[PBE+D3] MgGeN₂ (R3̄m) (remark: doubtful: it includes the strain energy of another functional's geometry): heat of formation = -0.4 eV per atom